Computed values

At the r²SCAN level, a periodically ordered alloy containing 1 Sc_Ga per 4 Ga lattice sites in gallium nitride (GaN) (P6<sub>3</sub>mc) (hexagonal wurtzite, P3m1-symmetric Ga<sub>3</sub>ScN<sub>4</sub> cell with no net charge, containing pure Sc (0001) atomic layers, stretched along [0001], free of lateral and shear stress) shows a distance between the Sc-N neighbours that the load stretches most (at 12.5% tensile strain) of 2.401 Å, a distance between the Sc-N neighbours that the load stretches most (at 15% tensile strain) of 2.513 Å, a distance between the Sc-N neighbours that the load stretches most (at 16.2% tensile strain) of 2.577 Å and a distance between the Sc-N neighbours that the load stretches most (at 17.5% tensile strain) of 2.644 Å.